DFT results

Formula  Symmetry  Case  Theory  Remark  Energy per atom relative to the bulk crystal at 0 K [eV/atom]  Effective surface energy γ$_{eff}$ at 0 K (excess energy per nominal area) [J m⁻²]
Co  Fm-3m  free-standing 1 nm thick (111) film, 5 ML thick  r2SCAN on rescaled PBEsol geometries  not checked against measurements  0.317  2.38